Q: What does transition-state theory on r2SCAN+rVV10 (no better than guessing on published processes) give for the initial uptake of tricarbonyl(trimethylenemethane)ruthenium after the inhibitor 1-hexyne (100 Pa; a full layer wherever it stays) on clean TiN(100) vs. amorphous Si₃N₄ (4.3 NH₂/nm², 4.3 NH/nm²) (precursor at 10 Pa) (remark: this method missed its lab check on sticking probabilities; first steps on ideal surfaces, not a film's selectivity; one patch of a glass that a learned potential made; the limits are for a further step that takes 1 s or no time; the slab has a lower form; this approach missed its lab check on selectivity; uptake on TiN(100) is rough)?
A: The lower limit of log10 of the uptake rate on TiN(100) over that on Si3N4 (150 °C) is -22.6, the lower limit of log10 of the uptake rate on TiN(100) over that on Si3N4 (250 °C) is -20.2, the lower limit of log10 of the uptake rate on TiN(100) over that on Si3N4 (350 °C) is -19.0, the upper limit of log10 of the uptake rate on TiN(100) over that on Si3N4 (150 °C) is -18.5, the upper limit of log10 of the uptake rate on TiN(100) over that on Si3N4 (250 °C) is -13.5 and the upper limit of log10 of the uptake rate on TiN(100) over that on Si3N4 (350 °C) is -11.7.